ZnRh2Ca2 in Immm
functional: DFT (r2SCAN)
B0: 82 GPa

Pr6N3S4Br in Pnma
functional: DFT (r2SCAN)
per-atom electron population of the occupied Pr(5d) states: 1.7
centre of gravity of the occupied Pr 5d states with respect to the top of the valence band: -2.38 eV
per-atom electron population of the occupied N(2p) states: 4.0
centre of gravity of the occupied N 2p states with respect to the top of the valence band: -1.13 eV
per-atom electron population of the occupied S(3p) states: 4.7
centre of gravity of the occupied S 3p states with respect to the top of the valence band: -2.28 eV

Pt4Ni4V in I4/mmm
functional: DFT (r2SCAN)
d ln μ/d ln V of the magnetic moment μ: 2.47
bulk modulus: 241 GPa

Ni12Yb2As7 in P-6
functional: DFT (r2SCAN)
per-atom electron population of the occupied Yb(5d) states: 2.3
per-atom electron population of the occupied Yb(4f) states: 13.7
occupied Yb 4f band center relative to the Fermi level: -0.41 eV
per-atom electron population of the occupied Ni(3d) states: 8.9
occupied Ni 3d band center relative to the Fermi level: -2.15 eV
per-atom electron population of the occupied As(4s) states: 1.5